Calculated properties

Crystal & Symmetry & System & Theory & Remark & Result \\
\hline
amorphous indium gallium zinc oxide with an atomic ratio of In:Ga:Zn = 2:1:1 & - & In atom (bonded to 5 O; 3.75 Å from the defect) at interstitial H (charge -1; as H on metal; nearest metals Zn at 1.6 Å, Ga at 1.8 Å, In at 3.0 Å, In at 3.2 Å and Zn at 3.3 Å) & r²SCAN & not checked against measurements; a learned potential made the glass; usually not the lowest form at this charge; without the cell's charged background, about 0.2 eV higher per unit of positive charge; with the core hole its sign may differ & In 1s XPS binding energy shift (initial-state approximation) referenced to the mean of all In sites in the defect-free film 0.56 eV; In 1s BE shift (initial state only, same atom, defective minus pristine) -0.01 eV \\
wz-Al0.67Sc0.33N with Si and compensating vacancies on 6.25% and 2.08% of the cation lattice sites, respectively & - & stress-free, Al28Sc16Si3N48 SQS supercell, one configuration, monodomain & r2SCAN+rVV10 & not checked against measurements & stiffness coefficient C11 304 GPa; stiffness coefficient C12 144 GPa; stiffness coefficient C13 125 GPa; stiffness coefficient C33 204 GPa; stiffness coefficient C44 93 GPa \\
half-monolayer (2×1) phase of O in triply coordinated sites on Mo(110) & - & N atom (in C2H6N; bonded to 2 C, and to 2 Mo of the surface) of the adsorbed product of the step SiMe3(NMe2) → SiMe3* + NMe2*, adsorption density 0.89 nm⁻² & PBEsol ΔSCF on r2SCAN+rVV10 geometries & its lab check passed, but had no case like this; the product may have lower forms & N 1s binding energy (referenced to the Fermi level, calibrated to one measured line) 398.45 eV \\
a-SiO2 (4.1 OH/nm²) & - & reaction O-H* + MoO2Cl2 → O-MoO2Cl* + HCl at a full inhibitor layer of benzotriazole (bound by benzotriazole + OH* → C6H4N3* + H2O; 2.1 per nm²), lateral cell area 1.45 nm², under 10 Pa of gas & transition-state theory on ωB97M-V//r2SCAN+rVV10 & not checked against measurements; one patch of a glass that a learned potential made; the slab has a lower form; with estimated vibrations & Arrhenius activation energy for reaction from the adsorbed state (400 °C) 1.38 eV; log k (base 10, k in s⁻¹) for the surface reaction from the adsorbed state at 400 °C 2.9; log10 of the reverse rate constant in s⁻¹ at 400 °C 8.8; Arrhenius activation energy for desorption of the gaseous product at 400 °C 0.41 eV; base-10 logarithm of the product desorption rate constant in s⁻¹ at 400 °C 12.0; log10 of the probability of reaction per gas-surface collision at 400 °C -6.6 \\
β-silicon nitride & - & mercury atom occupying a silicon lattice site, net spin moment: 1 μB for charge -3, 0 μB for charge -4 & DD-r2SCAN & it has rearranged away from the named sites; one charge is never the lowest (negative U); an unsure charge correction; such values missed their lab check & Eem for electron capture at q = -3 (vertical, if radiative) 0.40 eV; vertical optical ionization energy, electron to the conduction band, initial charge state -4 2.45 eV; vertical optical emission energy, defect to valence band, charge -4 before capture 4.51 eV; vertical excitation energy from the VBM to the defect level, initial charge state -3 6.55 eV \\
rock salt AlN with Mg on 25% of the cation sites and Hf on 25% of the cation sites & - & stress-free, one quasi-random Al24Mg12Hf12N48 cell & r2SCAN+rVV10 & - & effective number of nearest neighbors of N 5.7; average bond length of N 2.119 Å \\
am-Ga2O3 & - & O atom (bonded to 3 Ga; 3.53 Å from the defect) at interstitial H (charge -1; as a hydroxyl; nearest metals Ga at 2.0 Å, Ga at 2.5 Å, Ga at 2.5 Å, Ga at 3.1 Å and Ga at 3.7 Å) & r²SCAN & such values missed their lab check; a learned potential made the glass; metals trap two of the electrons, and in HSE06 such forms are almost never as stable as charge +1 & ¹⁷O C_Q 4.46 MHz; asymmetry ηQ of the quadrupole coupling tensor 0.58 \\
2H-molybdenum diselenide & No. 194 & interstitial zinc & DD-RSH-CAM & a further charge may be stable; a lower state may be missing; this method missed its lab check & most positive stable charge 2 e; lower end of the stable charge-state range 0.00 e \\
amorphous In-Ga-Zn oxide (In:Ga:Zn = 2:2:1) & - & O atom (bonded to 2 In and 1 Ga at 1.85 to 2.14 Å), defect-free, quenched sample 7 & HSE06 on r2SCAN geometries & such values missed their lab check; a learned potential made the glass & ¹⁷O C_Q 6.49 MHz \\
twofold-coordinated N with a dangling bond (bonded to two Si) near the Si3N4/Si(001) interface & - & 3.1 Å into the amorphous Si3N4 from interface 1, total charge 0, reaction: N• + H2 → N-H + H & RPBE & one path at one site in one model; the products have a lower arrangement; not checked against measurements & reverse barrier 0.34 eV \\
a-InGaZnO4 model prepared by cooling at 270 K/ps & - & In atom (bonded to 6 O; 3.54 Å from the defect) at interstitial H (charge -1; as H on metal; nearest metals Ga at 1.7 Å, Zn at 1.8 Å, Zn at 2.6 Å, In at 3.0 Å and Ga at 3.1 Å) & r²SCAN & such values missed their lab check, which had only other elements; a learned potential made the glass; usually not the lowest form at this charge & quadrupole coupling constant C_Q of ¹¹⁵In -230 MHz; asymmetry ηQ of the quadrupole coupling tensor 0.43 \\
reaction Cu(hfac)2* → Cu(hfac)* + hfac* on Al-terminated θ-CuAl2(001) precovered with 2.7 CH3 per nm² & - & 1.83 nm² cell, hfac: hexafluoroacetylacetonate & optB88-vdW//rev-vdW-DF2 & the same calculation in rev-vdW-DF2 missed its lab check on clean surfaces' barriers; the surface itself rearranges; it may split as it lands; the saddle has no imaginary mode on a rigid slab & intrinsic activation energy of the surface step, from the adsorbed reactant 0.08 eV \\
H2 adsorption complex on clean Ti(0001) & - & molecularly adsorbed at 0.84 per nm² & vdW-DF2 & at best metastable, as a reacted form is lower in r2SCAN+rVV10 & min. d(H–Ti), adsorbate H to surface Ti 2.13 Å \\
one Sr atom on free-standing monolayer 1T-SnS2 with one S vacancy in the upper face & - & where it lands from below & r2SCAN+rVV10 & this method missed its lab check & z (mid-plane of the sheet = 0) -3.41 Å \\
one Cs atom on free-standing monolayer h-BN with a 21.8° tilt boundary of pentagons and heptagons, with B-B bonds & - & - & RPBE on r2SCAN+rVV10 geometries & not checked against measurements & penetration barrier from above, relative to the landing site 9.21 eV; energy barrier for penetration through the sheet from below, measured from the landing site 9.17 eV \\
amorphous In-Ga-Zn oxide (In:Ga:Zn = 3:1:1) & - & O atom (bonded to 3 In; 3.81 Å from the defect) at an O vacancy (charge +2; the missing O was bonded to 4 In; nearest metals In at 2.3 Å, In at 2.4 Å, In at 2.5 Å, In at 2.6 Å and In at 3.6 Å) & HSE06 on r2SCAN geometries & such values missed their lab check; a learned potential made the glass & ¹⁷O C_Q -4.66 MHz \\
reaction C2H2* → 2 CH* on Si-terminated MnP-type RhSi(011) (axes b < a < c) & - & - & RPBE//rev-vdW-DF2 & - & intrinsic activation energy of the surface step, from the adsorbed reactant 2.60 eV; ETS − E(gas-phase reactant) 0.98 eV \\
Ta(NH3)Cl2* → TaCl2* + NH3* on the N-terminated ε-TaN(10-11) surface & - & - & r2SCAN+rVV10//rev-vdW-DF2 & the same calculation in rev-vdW-DF2 missed its lab check; the barrier may be too low, as DFT didn't follow the whole path & intrinsic activation energy of the surface step, from the adsorbed reactant 0.42 eV \\
prereaction complex for gas-phase formation of In(CH3O)Cl2 and HCl from InCl3 and CH3OH by protonolysis & - & in the singlet electronic state & r2SCAN-D4//ωB97X-D3(BJ) & not checked against measurements & H(298 K) − ΣH(free reactants, 298 K) -91.8 kJ/mol \\
amorphous indium gallium zinc oxide with an atomic ratio of In:Ga:Zn = 4:1:1 & - & Zn atom (neighbours O at 2.03, 2.06, 2.11 and 2.12 Å; H at 1.77 Å; nearest metal In at 2.99 Å; 1.77 Å from the defect) at interstitial H (charge -1; as H on metal; nearest metals Zn at 1.8 Å, In at 1.8 Å, In at 2.8 Å, Ga at 2.9 Å and In at 3.0 Å) & r2SCAN ΔSCF & not checked against measurements; a learned potential made the glass; usually not the lowest form at this charge; without the cell's charged background, about 0.2 eV higher per unit of positive charge & core-electron binding energy shift ΔCEBE of Zn 2p from the Zn mean in the defect-free film -0.09 eV \\
In-Ga-O in the amorphous phase (In:Ga at. ratio 1:1) & - & Ga atom (neighbours O at 1.82, 1.89 and 1.93 Å; H at 1.56 Å; nearest metal Ga at 2.88 Å; 1.56 Å from the defect) at an O vacancy holding one H (charge +1; as H on metal; the missing O was bonded to 2 In and 2 Ga; nearest metals In at 2.2 Å, Ga at 2.4 Å, Ga at 2.4 Å, In at 2.8 Å and Ga at 3.4 Å) & r2SCAN ΔSCF & not checked against measurements; a learned potential made the glass; without the cell's charged background, about 0.2 eV higher per unit of positive charge & core-electron binding energy shift ΔCEBE of Ga 2p from the Ga mean in the defect-free film -0.14 eV \\
diamond cubic Si & Fd-3m & C on Si's site next to interstitial Co, charge 0, spin 1/2, about C2v symmetry, nucleus: Si with 4 Si at 2.35 to 2.46 Å and 1 Co at 2.66 Å, 2.66 Å from the atom with the most spin, mean of 4 alike & r2SCAN on HSE06 geometries & rough, as it's sensitive to the k-mesh; the isotropic part lacks core polarization & isotropic part of the ²⁹Si hyperfine tensor -5.21 MHz; b(²⁹Si) (A∥ = a + 2b) 2.22 MHz \\
diamond (carbon) & - & interstitial nitrogen, lowest-energy configuration for each charge state & DD-r2SCAN & - & Ω_rel at q = 0 9.8 Å3; lower bound over defect orientations of the formation energy change per unit tensile biaxial strain in the (001) plane, defect charge 0 -710 meV/%; upper bound over defect orientations of the formation energy change per unit tensile biaxial strain in the (001) plane, defect charge 0 -120 meV/%; minimum ∂E_form/∂ε over orientations, uniaxial tension along [110] with lateral relaxation, charge state 0 -352 meV/%; strain sensitivity of the defect formation energy under [110] uniaxial tensile stress, signed maximum over orientations (q = 0) -49 meV/% \\
reaction WOS(g) → WS(g) + O(g) & - & - & PBE0-D3(BJ)//ωB97X-D3(BJ) & not checked against measurements; a ground state's spin is unsure & ΔE_diss(0 K) 7.03 eV \\
Ba-doped anatase TiO2 with 1 Ba substituting for Ti and 1 oxygen vacancy per 16 formula units & - & most stable of the configurations tested, unstressed, P1 space group, axes in the ideal anatase setting with a ≤ b & r2SCAN+rVV10 & not checked against measurements; the anatase cell is partly reconstructed; functionals disagree on whether it's polar; includes local shifts around the defects & average Ti polar off-centering along a 0.006 Å; mean Ti polar displacement along the b axis 0.043 Å; average polar displacement of Ti along c 0.042 Å \\
process AlClBr2(g) + e⁻ → AlBr2(g) + Cl⁺(g) + 2e⁻ & - & - & r2SCAN-D4//ωB97X-D3(BJ) & not checked against measurements & thermochemical reaction threshold ΔE(0 K) 17.82 eV \\
fcc Cu(111) / Ir2Si-terminated MnP-type IrSi(101) junction & - & stacking from bottom to top, 10:2 coincidence cell, strain ≤ 2.2%, close-packed rows rotated by 7° from one crystal to the next & r2SCAN + Landauer transport & this method missed its lab check on sharp joins of pure metals; an idealized interface & RA product 3.62 fΩ m²; average electron reflection coefficient, incident from the bottom Cu 84.1 %; averaged electron reflection probability from the overlying IrSi side 44.0 %; ballistic Landauer conductance per unit area 0.1772 ×10¹⁵ S/m² \\
4H-silicon carbide & - & pair made of a magnesium atom occupying a silicon lattice site and a silicon monovacancy, 4H polytype, charge +1, spin 3/2, on the quasi-cubic site of Si and the quasi-cubic site of Si, about C1 symmetry, nucleus: C with 4 Si at 1.88 to 1.90 Å, 2.94 Å from the atom with the most spin & r2SCAN on HSE06 geometries & a state with opposed spins is lower; the ground state is unsure & integrated spin magnetization in the atom's Voronoi volume 0.095 electrons \\
HCO_ad → CO_ad + H_ad on PtSi (011) (Si-terminated, axes b < a < c) & - & - & optB88-vdW//rev-vdW-DF2 & the same calculation in rev-vdW-DF2 missed its lab check & intrinsic activation energy of the surface step, from the adsorbed reactant 0.72 eV \\
lone molybdenum adatom on suspended monolayer graphene with a single C vacancy whose 3 bordering atoms are all nitrogen substitutionals & - & adsorbed state, 71-atom supercell of the sheet & r2SCAN+rVV10 & - & work function on the side with the atom 3.64 eV \\
aqueous cleavage of the Si-O bond of Si(OH)3-OH by HF with H3PO4 & - & associative route in 1 M pre-associated etchant with 3 extra explicit solvent waters & PBE0-D3(BJ)/SMD//B3LYP-D4 & this method missed its lab check; in ωB97M-V/SMD it lies below a neighboring minimum, so is no barrier from that side & ΔG‡(TS2, H transfer) measured from the separated reactants at 25 °C 23.7 kJ/mol \\
bare Ir(111) & - & surface Ir atom (bonded to 9 Ir, and to Cl of the adsorbate; 0.1 Å above the adsorbate-free surface's top heavy atom; one of 3 alike) beside intact adsorbed SiCl4, coverage 0.98 per nm² & r2SCAN+rVV10 & at best metastable, as a reacted form is lower & d_min(Ir–Ir) 2.71 Å; longest Ir–Ir bond 2.74 Å; Ir(surface)-Cl(adsorbate) bond distance 2.42 Å \\